[r2SCAN+rVV10//rev-vdW-DF2] Ir(EtCp)(cod) adsorbed on Ir(111) precovered with 3.7 CO per nm², 1.61 nm² cell, cod: 1,5-cyclooctadiene (remark: the same calculation in rev-vdW-DF2 missed its lab check on clean surfaces): adsorption energy E_ads (negative = bound) = -1.81 eV
[optB88-vdW//rev-vdW-DF2] Rh(MeCp)(chd) adsorbed on Rh(111) precovered with 7.6 CO per nm², 1.57 nm² cell, chd: 1,3-cyclohexadiene (remark: the same calculation in rev-vdW-DF2 missed its lab check on clean surfaces): adsorption energy E_ads (negative = bound) = -2.14 eV, adsorption energy penalty vs. the clean surface (positive = weaker binding) = -0.78 eV
[HSE06-D3//r2SCAN+rVV10] NO adsorbed on Cl-terminated Ge(100)-(2×1) with one Cl per dimer atom, coverage 0.78 per nm², intact (remark: not checked against measurements; at best metastable, as a reacted form is lower in r2SCAN+rVV10): adsorption energy (negative if bound) = 0.00 eV
[rev-vdW-DF2//r2SCAN+rVV10] trisilylamine adsorbed on bare bixbyite Y2O3(111), coverage 0.52 per nm², intact (remark: not checked against measurements; at best metastable, as a reacted form is lower in r2SCAN+rVV10): adsorption energy (negative if bound) = -1.65 eV
[HSE06-D3//r2SCAN+rVV10] AsH₃/wz-ZnO(101̄0) (clean), coverage 0.75 per nm², intact (remark: not checked against measurements): adsorption energy (negative if bound) = -0.94 eV
[optB88-vdW//rev-vdW-DF2] Al(CH₃)₂Cl/IrAl(110) adsorption system (Al/Ir-terminated, precovered with 15.6 Ir atoms nm⁻²), 1.02 nm² cell (remark: the same calculation in rev-vdW-DF2 missed its lab check on clean surfaces; a bond is so stretched that an adsorbate may be little more than its pieces; an adsorbed state may be short-lived; it may split as it lands): adsorption energy E_ads (negative = bound) = -2.40 eV, adsorption energy penalty vs. the clean surface (positive = weaker binding) = -0.54 eV
[rev-vdW-DF2] N2 adsorbed on Mo(321) precovered with 12.6 NH per nm², 1.11 nm² cell (remark: this method missed its lab check on clean surfaces): adsorption energy E_ads (negative = bound) = -0.69 eV, adsorption energy penalty vs. the clean surface (positive = weaker binding) = 1.22 eV
[optB88-vdW//rev-vdW-DF2] AlH3(N(CH3)3) adsorbed on Al/Ni-terminated NiAl(110) precovered with 3.0 (EtCp) per nm², 1.64 nm² cell (remark: the same calculation in rev-vdW-DF2 missed its lab check on clean surfaces): adsorption energy E_ads (negative = bound) = -1.16 eV
[optB88-vdW//rev-vdW-DF2] SiH₃Cl adsorbed on Si-terminated TaSi₂(101̄2) precovered with 7.9 Br per nm², 1.53 nm² cell (remark: the same calculation in rev-vdW-DF2 missed its lab check on clean surfaces; the surface itself rearranges; an adsorbed state may be short-lived; the layer has a lower arrangement that the search missed; may include a further rebuilding of the surface): adsorption energy E_ads (negative = bound) = -0.35 eV
[optB88-vdW//rev-vdW-DF2] Si3H8 adsorbed on Si-terminated CoSi2(111) precovered with 3.4 (EtCp) per nm², 1.49 nm² cell (remark: the same calculation in rev-vdW-DF2 missed its lab check on clean surfaces; the layer has a lower arrangement that the search missed): adsorption energy E_ads (negative = bound) = -0.63 eV
[RPBE//rev-vdW-DF2] Cu(Me-amd) adsorbed on Al-terminated θ-CuAl2(001) precovered with 6.2 C2H5 per nm², 1.46 nm² cell, Me-amd: N,N'-dimethylacetamidinate (remark: the same calculation in rev-vdW-DF2 missed its lab check on clean surfaces; the surface itself rearranges; the layer rearranges into a higher form than its reference, and a lower one may exist; the layer has a lower arrangement that the search missed): adsorption energy E_ads (negative = bound) = 0.14 eV
[ωB97M-V//r2SCAN+rVV10] pyridine adsorbed on bare α-Al2O3(1-102), coverage 0.82 per nm², intact: adsorption energy (negative if bound) = -1.84 eV
[rev-vdW-DF2] SiH2(NHtBu)2 adsorbed on bare Ta(110), coverage 0.81 per nm², intact (remark: the same calculation in r2SCAN+rVV10 missed its lab check; at best metastable, as a reacted form is lower in r2SCAN+rVV10): adsorption energy (negative if bound) = -3.00 eV
[RPBE-D3//r2SCAN+rVV10] atomic Br on the bare (1̄11) surface of monoclinic ZrO₂, coverage 0.75 per nm² (remark: not checked against measurements): adsorption energy (negative if bound) = -0.99 eV, adsorption energy with respect to 1/2 Br₂(g) = 0.13 eV
[RPBE//rev-vdW-DF2] CH3OH adsorbed on Ru(10-15) precovered with 5.9 C2H5 per nm², 1.35 nm² cell (remark: the same calculation in rev-vdW-DF2 missed its lab check on clean surfaces; the layer has a lower arrangement that the search missed; the search may have missed a lower arrangement of the layer): adsorption energy E_ads (negative = bound) = 0.68 eV, adsorption energy penalty vs. the clean surface (positive = weaker binding) = 1.09 eV
[HSE06-D3//r2SCAN+rVV10] trisilylamine adsorbed on Si(111), with one Cl on each top Si atom, coverage 0.87 per nm², intact (remark: not checked against measurements): adsorption energy (negative if bound) = -0.46 eV